Task: estimate the r²SCAN result for zirconium silicate (I$\bar{4}$m2) (remark: doubtful).
Answer: CBM effective mass 1.14 m_0

Task: estimate the PBEsol result for WMoN$_{2}$ (P6$_{3}$/mmc).
Answer: D(E) averaged from about 0.4 eV below to about 0.4 eV above E$_{F}$ 0.372 states/eV per atom and energy measured from that of the P3m1 ordering with an unlike-pair fraction of 6% -42.88 meV atom⁻¹

Task: estimate the PBEsol result for KSr$_{2}$AsCl$_{2}$ (P$\bar{6}$m2).
Answer: shear modulus (VRH average) 13.23 GPa, E$_{VRH}$ 34.04 GPa, C11 49.71 GPa, C12 22.69 GPa and C13 10.23 GPa

Task: estimate the r²SCAN result for TaNbWC3 (P3m1) (-2.25% uniaxial strain along [0001], other dimensions held).
Answer: D(E) averaged from about 0.2 eV below to about 0.2 eV above E$_{F}$ 0.367 states/eV per atom, total energy per atom referenced to zero strain 10.01 meV atom⁻¹ and applied uniaxial stress (σ > 0 for tension) -13.37 GPa